Calculated properties

C6Te2F12 in #14 was studied in r²SCAN+rVV10, where its NN C–F separation equals 1.34 Å, its dNN(C–C) equals 1.52 Å and its NN C–Te separation equals 2.18 Å.

Within r²SCAN+U, CoPtIrO6 in P-31c is found to have a NN Ir–O separation of 1.94 Å, a NN Pt–O separation of 2.00 Å and a NN Co–O separation of 2.11 Å.

Ba2Pt4CuSb3 in #115 was studied in r²SCAN, where its NN Pt–Cu separation equals 2.64 Å, its NN Pt–Sb separation equals 2.64 Å and its NN Ba–Cu separation equals 3.47 Å.

Co4NiAl5 in #123 was studied in r²SCAN, where its NN Co–Al separation equals 2.44 Å and its NN Ni–Al separation equals 2.48 Å.

Within r²SCAN, marcasite ruthenium diphosphide is found to have a dNN(P–P) of 2.24 Å and a NN Ru–P separation of 2.36 Å.

Within r²SCAN, K4TcO4 in #12 is found to have a NN Tc–O separation of 1.89 Å and a NN K–O separation of 2.64 Å.

Within r²SCAN, RbCuCoSe3 in P21/m is found to have a NN Cu–Se separation of 2.36 Å, a NN Co–Se separation of 2.37 Å and a NN Rb–Se separation of 3.45 Å.

Within r²SCAN, Nb2Co3Ga in #194 is found to have a dNN(Co–Co) of 2.33 Å, a NN Co–Ga separation of 2.49 Å and a NN Nb–Co separation of 2.83 Å.

Within r²SCAN, Na2Rh2ZrO6 in #12 is found to have a NN Rh–O separation of 2.06 Å, a NN Zr–O separation of 2.10 Å and a NN Na–O separation of 2.33 Å.

Within r²SCAN+rVV10, C28H46Li2N4 in #2 is found to have a NN C–H separation of 1.08 Å, a dNN(C–C) of 1.37 Å, a NN C–N separation of 1.46 Å and a NN Li–N separation of 2.11 Å.

Within r²SCAN+rVV10, RbTl3Np2Se6 in #12 is found to have a NN Np–Se separation of 2.65 Å, a NN Tl–Se separation of 3.08 Å and a NN Rb–Se separation of 3.28 Å.

Within r²SCAN+U, Ba4InPu3O12 in #2 is found to have a NN Pu–O separation of 2.11 Å, a NN In–O separation of 2.17 Å and a NN Ba–O separation of 2.79 Å.

Within r²SCAN, Na2ZnSi in #63 is found to have a NN Zn–Si separation of 2.35 Å and a NN Na–Si separation of 3.10 Å.

Within r²SCAN, BaSr4Tl5 in P4/mmm is found to have a NN Sr–Tl separation of 3.52 Å and a NN Ba–Tl separation of 3.69 Å.

Y5Ni2Au2 in #64 was studied in r²SCAN, where its dNN(Ni–Ni) equals 2.30 Å, its NN Y–Au separation equals 2.94 Å and its NN Y–Ni separation equals 2.94 Å.

Within r²SCAN, Rb2YbP2O7 in #15 is found to have a NN P–O separation of 1.51 Å, a NN Yb–O separation of 2.36 Å and a NN Rb–O separation of 2.85 Å.